Simulation summary

Task: estimate the r²SCAN+rVV10 result for ordered Ba1.5Ca1.5SbN [P6_3/mmc].
Answer: density 4.88 g/cm³, energy above competing phases 65 meV/atom and cohesive energy 4.02 eV/atom

Task: estimate the r²SCAN+U result for SrFe2(SeO3)4 [P2/m].
Answer: net moment 0.00 μB per atom

Q: What does r²SCAN+U give for Zr15VO32 [P1] (remark: the magnetic order is undecided)?
A: The net moment is 0.02 μB per atom.

Task: estimate the r2SCAN result for a Nb2NiAs(100) slab [P2_1/m] (non-spin-polarized).
Answer: work function 4.40 eV

Task: estimate the PBEsol result for Ti3GeN2 [P6_3/mmc].
Answer: phonon-limited resistivity at 300 K along the best direction 34.29 μΩ cm, ratio of the highest to the lowest resistivity by direction 1.19, phonon-limited resistivity at 77 K by Ziman's formula 2.73 μΩ cm, rise of the phonon-limited resistivity with temperature at 300 K 0.446 % per K, Drude lifetime of the electrons at 300 K 10.3 fs and plasma energy in PBEsol 3.62 eV

Q: What does r²SCAN's bands fitted to HSE06's (with spin-orbit coupling) give for Y2TeS2 [Immm]?
A: The band gap of the bands used, in HSE06 with spin-orbit coupling is 2.46 eV.

Task: estimate the Boltzmann equation in r²SCAN+rVV10 result for CaAl2P2 [P6_3/mmc].
Answer: share of the lattice thermal conductivity that is tunnelling between modes at 300 K by the Boltzmann equation in r2SCAN 1.27 %, ratio of the best direction's lattice thermal conductivity to the worst's at 300 K by the Boltzmann equation in r2SCAN 1.55, lattice thermal conductivity in its worst direction at 300 K by the Boltzmann equation in r2SCAN 12.65 W/(m K), mean width of the phonons, as a share of their frequency, at 300 K by the Boltzmann equation in r2SCAN 0.62 % and mean lattice thermal conductivity at 300 K by the Boltzmann equation in r2SCAN 17.27 W/(m K)

Task: estimate the r2SCAN result for a BaSn3(30-31) slab [P6_3/mmc].
Answer: surface energy 0.42 J/m²

Q: What does r2SCAN give for SrPt3As [P4mm]?
A: The energy of formation is -0.78 eV per atom.

Q: What does r2SCAN give for a Ra2Sn(011) slab [Pnma]?
A: The surface energy is 0.43 J/m².

Task: estimate the r²SCAN+DMFT at 600 K with a fixed double counting, paramagnetic, with an assumed rate for phonons result for Fe5Ni7 [C2/m].
Answer: resistivity at 600 K by DMFT 84 μΩ cm and Seebeck coefficient at 600 K by DMFT 9.7 μV/K

Task: estimate the r2SCAN result for Gd2Cu2Sn [P4/mbm].
Answer: energy of formation -0.46 eV per atom

Task: estimate the optB86b-vdW result for beta-MoB [Cmcm].
Answer: net moment 0.00 μB per atom

Task: estimate the r²SCAN+rVV10 result for In2S3 [Fddd].
Answer: energy of formation -0.75 eV per atom
As measured, In2S3 (I41/amd) has a formation enthalpy of -0.718 eV/atom (Knudsen mass spectrometry).

Q: What does r2SCAN give for Tm3CoSi2 [Pnma] (remark: 4f moments left out)?
A: The largest atomic moment is 0.69 μB, the magnetisation is 0.02 T, the size of the spin polarisation at Fermi level is 46 % and the lead of parallel spins over the best other order is 10 meV per magnetic atom.

Task: estimate the r²SCAN+U result for CuAsO4 [C2/c].
Answer: share of the heat-carrying phonons' scattering that is by four-phonon collisions at 300 K by the Boltzmann equation in r2SCAN+U 10.7 %

Task: estimate the r2SCAN result for Nb4AlC3 [P6_3/mmc].
Answer: resistivity at 300 K of a square wire 8 nm wide in r2SCAN, with any correction for spin-orbit coupling 53.6 μΩ cm, Drude lifetime of the electrons at 300 K in r2SCAN, with any correction for spin-orbit coupling 12.3 fs, phonon-limited resistivity at 77 K by Ziman's formula in r2SCAN, with any correction for spin-orbit coupling 4.09 μΩ cm, plasma energy in r2SCAN, with any correction for spin-orbit coupling 3.06 eV, rise of the phonon-limited resistivity with temperature at 300 K in r2SCAN, with any correction for spin-orbit coupling 0.424 % per K and ratio of the highest to the lowest resistivity by direction in r2SCAN, with any correction for spin-orbit coupling 2.40

Task: estimate the derived from AMSET without the carriers' screening of phonons (r²SCAN's bands fitted to HSE06's, with spin-orbit coupling), and from the phonons' Boltzmann equation (r²SCAN) result for CaAl2Sb2O7 [R-3] (temperature: 300).
Answer: peak figure of merit with electrons at 900 K for the lattice scaled from 300 K 0.1988

Task: estimate the r2SCAN result for PdAuPb4 [P4/nbm].
Answer: net moment 0.00 μB per atom

Task: estimate the r²SCAN+rVV10 result for InGe2Bi [I-42d].
Answer: energy of formation 0.17 eV per atom

Q: What does r²SCAN, with independent particles give for MgNi4As2 [P4_2/mnm]?
A: The film's extinction coefficient k at 365 nm is 2.49 and the film's refractive index n at 365 nm is 2.07.

Q: What does r2SCAN give for the (310) surface of InSn4Bi [C2/m]?
A: The work function is 4.14 eV.

Task: estimate the a calculation of effective masses (r²SCAN on HSE06's structure, without spin-orbit coupling) result for WAs14O24 [P1].
Answer: density-of-states mass of the electrons 4.34 mₑ, density-of-states mass of the holes 19.39 mₑ, electrons' least distance to the next band, among the states near their edge 0.16 eV, electron mass in the lightest direction 4.12 mₑ, electron mass in the heaviest direction 15.83 mₑ and distance from the electrons' edge to the other spin's 0.00 eV

Q: What does derived from AMSET without the carriers' screening of phonons (r²SCAN's bands fitted to HSE06's, with spin-orbit coupling), and from the phonons' Boltzmann equation (r²SCAN) give for Sc2UO6 [P42/mnm]?
A: The peak figure of merit with electrons at 900 K for the lattice scaled from 300 K is 0.0030.